DFT results

Crystal, Symmetry, Case, Method, Remark, Ionization energy [eV], measured
LiYNCl(11-20) surface, R3m, 7.0-Å-thick slab, DFT-PBEsol, -, 3.71, -
Li2LuCl5(1 0 0) surface, I4/m, 8.1-Å-thick slab, RPBE, -, 7.29, -
Cs2SnI6, Fm-3m, "(111) surface, 6.7 Å film", PBE+D3, -, 5.70, "Cs2SnI6 (Fm-3m): ionisation energy 5.92 eV (approximate value, X-ray photoelectron spectroscopy)"
Al2BAs3(11-20) surface, P3m1, 7.7-Å-thick slab, PW91, -, 5.12, -
InNbP2Br2, Pm, "two-dimensional crystal, 2-layer stack", DFT (LDA), doubtful, 6.01, -
hexagonal-diamond germanium(0001) surface, -, H-terminated 6.7 Å slab, DFT-HSE06, -, 4.93, -
AlAs (aluminum arsenide), -, "(1 1 0) surface plane, 6.1-Å-thick slab", HSE06+D3(BJ), -, 5.81, AlAs (F-43m): ionisation energy 6 eV
Te2GeO6(0 1 0) surface, P21/c, 10.3-Å-thick slab, HSE06@PBE, -, 7.85, -
ordered ZnS0.5Te0.5(11-20) surface, P3m1, 4.0-Å-thick slab, revPBE, -, 5.78, -
InBPAs, P3m1, "(11-20) surface, 5.6 Å film", vdW-DF-C09, -, 4.96, -
hexagonal sodium bismuthide(0001) surface, P63/mmc, 14.4-Å-thick slab, DFT-r2SCAN, -, 2.87, -
KCaCO3F(11-20) surface, P-6m2, 7.7-Å-thick slab, WC, -, 5.42, -
rhombohedral BiAlO3, R3c, "(11-20) surface, 10.8 Å film", HSE06@PBE, -, 6.71, -
ordered InP0.5As0.5(11-20) surface, P3m1, 6.3-Å-thick slab, revPBE, -, 5.15, -
MoSSe, Cm, "two-dimensional crystal, 2-layer stack", r2SCAN+D3(BJ), doubtful, 5.10, -
Te5Se(1 0 0) surface, C2, 11.8-Å-thick slab, DFT (LDA), -, 5.24, -